Simulation summary

According to TPSS, orthorhombic Al4Ca2Pd5Pt [Cmmm] (remark: doubtful) has an electronic density of states near the Fermi level (within about 0.4 eV) of 0.281 states/eV per atom.
According to GGA-PBEsol, trigonal La3LuO9Y2 [P3m1] has a bulk modulus of 106 GPa.
According to PET-OMat-S (machine-learned potential), triclinic AsCd3IMgSe2 [P1] has an arithmetic mean of the Voigt and Reuss shear moduli of 12.98 GPa, a Young's modulus (Voigt–Reuss–Hill average) of 34.72 GPa, a max. Γ phonon freq. (computed cell) of 280.4 cm-1, a Cd4AsSe2I–Mg4AsSe2I mixing energy (I-4 endmembers as reference) of -5.421 meV per atom, a Poisson's ratio (Hill) of 0.337 and a v_L (polycrystal) of 3.341 km s⁻¹.
According to HISS+SOC, SbTeCl [P3m1] has a calculated lowest direct bandgap of 1.444 eV.
At the PET-MAD-S 1.6+D3(BJ) (machine-learned potential) level, tetragonal ordered In0.8Ga0.2P(100) surface [I-4] (18.3 Å film) shows a specific surface energy of 1.2 J/m^2.
According to HSE, a neutral Cu-on-Ca antisite (16-fold site) in Ca3Pt7Cu2 [C2/m] (36-atom cell) has an electronic density of states near the Fermi level (within about 0.4 eV) of 0.406 states/eV per atom.
According to HSE, a neutral bismuth vacancy (VBi) in hexagonal BiInN2Sc4 [P-6m2] (32-atom cell, from the pure elements) (remark: doubtful: it includes the strain energy of another functional's geometry) has a defect formation enthalpy ΔH_f of 0.9 eV.
At the PBEsol0 level, a bismuth-on-sulfur substitution (BiS) (site 2 of 3) in trigonal Pb6S5Te [P-3m1] (1 in 15) shows a calculated max. energy gap near E_F of 0.584 eV and a calculated energy gap between occupied and unoccupied states of 0.000 eV.
According to r²SCAN, triclinic B2BiKO6 [P-1] has a mean atomic volume of 13 Å^3/atom.
At the r²SCAN level, orthorhombic ordered In0.5Al0.5N [Pna2_1] shows a mean atomic volume of 13 Å^3/atom.
At the GGA-PBEsol level, a neutral scandium vacancy (VSc) (site 2 of 2) in orthorhombic Sc3Te4 [Pbam] (28-atom cell) shows an electronic density of states near the Fermi level (within about 0.4 eV) of 0.211 states/eV per atom.
According to LDA, cubic AlCo(001) surface [P2_13] (9.1 Å film) has a WF of 4.7 eV.
According to GGA-PBEsol, the (110) surface of Ta5Mo4Co [P4/mmm] (9.0 Å film) has a specific surface energy of 2.8 J/m^2.
According to MS-PBEl, a neutral rhodium vacancy (VRh) (site 1 of 2) in tetragonal Al5IrRh4 [P4/mmm] (40-atom cell, from the pure elements) (remark: doubtful: it includes the strain energy of another functional's geometry) has a defect formation enthalpy ΔH_f of 2.5 eV.
At the GGA-PBEsol level, a neutral platinum vacancy (VPt) (5-fold site) in tetragonal Ca2Ge4Pt3Ta [P-4m2] (30-atom cell) shows an electronic density of states near the Fermi level (within about 0.4 eV) of 0.423 states/eV per atom.
According to r²SCAN+D3(BJ), monoclinic Sb2SeTe2 [C2/m] (remark: doubtful: the gap is so narrow that the bands may be inverted) has a m_e* of 0.12 m0.
At the GGA-PBEsol level, rhombohedral BaCa2Ga2Zn2(11-20) surface [R-3m] (4.5 Å film) shows a WF of 2.9 eV.
At the GGA-PBEsol level, a neutral nickel vacancy (VNi) in cubic InNi4Y [F-43m] (24-atom cell) shows an electronic density of states near the Fermi level (within about 0.4 eV) of 0.815 states/eV per atom.
At the GGA-PBEsol level, ZnHgGe2P2As2 [P1] (remark: doubtful: the gap is so narrow that the bands may be inverted) shows a m_e* of 0.02 m0.
At the GGA-PBEsol level, SnC5Si2 [I-4] shows a m_e* of 0.65 m0.
According to GGA-PBEsol, Mn substituting for Ni in Nb3NiS6 [P6322] (1 in 4) has an electronic density of states near the Fermi level (within about 0.4 eV) of 0.517 states/eV per atom, an electron spin polarization in an energy window around E_F of 4.13 %, a net spin magnetic moment per cell of 3.698 μB and a highest spin magnetic moment among all atomic sites of 0.692 μB.
At the PET-OMAD-S (machine-learned potential) level, monoclinic CN5Nb2Ti4 [C2/m] shows a bulk modulus of 260 GPa.
At the GGA-PBEsol level, hexagonal Co6Ir [P-6m2] shows a length of lattice vector a of 2.540 Å and a unit cell dimension c of 27.92 Å.
According to SevenNet-l3i5 (machine-learned potential), CaLaAsSe [R3m] has an elastic stiffness coefficient c44 of 31.21 GPa, a Poisson's ratio (Hill) of 0.280, a v_L (polycrystal) of 4.177 km s⁻¹, a transverse sound velocity v_t of the polycrystalline aggregate of 2.308 km s⁻¹ and an elastic-constant Debye temperature T_D of 250.9 K.
At the HSE level, tetragonal C4HfNZr4(001) surface [I4/mmm] (11.6 Å film) shows a WF of 3.6 eV.
At the HSEsol level, a neutral hafnium vacancy (VHf) (14-fold site) in tetragonal Hf2OZr2 [P4/mmm] (40-atom cell) shows an electronic density of states near the Fermi level (within about 0.4 eV) of 0.629 states/eV per atom.
According to r²SCAN, polar orthorhombic O2Zr has a calculated max. energy gap near E_F of 4.401 eV and a calculated energy gap between occupied and unoccupied states of 4.401 eV. In the lab, O2Zr (phase not stated) shows a band gap of 5.8 eV (indirect).
According to r²SCAN, a cobalt-on-zinc substitution (CoZn) in ilmenite-type O3TiZn [R-3] (1 in 8) has a length of lattice vector a of 5.080 Å, a unit cell dimension c of 13.88 Å, an average bond length at the dopant site (6 nearest neighbors) of 2.108 Å and a ΔV_atom/V_atom of -0.137 %.
According to GGA-PBEsol, a (001) film of CaRhSn2 (about 15 Å thick, with Ga for the outermost Sn) has an electronic density of states near the Fermi level (within about 0.2 eV) of 0.424 states/eV per atom.
At the HSE level, tetragonal NbTa2W5(100) surface [I4/mmm] (6.8 Å film) shows a calculated bandgap energy of 0.0 eV.
According to GGA-PBEsol, rhombohedral Cu2MgPdSc4(11-20) surface [R-3m] (4.7 Å film) has an electronic density of states near the Fermi level (within about 0.2 eV) of 1.082 states/eV per atom.
According to GGA-PBEsol, tetragonal Ir5P2Y2 [P4/mmm] has an electronic density of states near the Fermi level (within about 0.4 eV) of 0.362 states/eV per atom.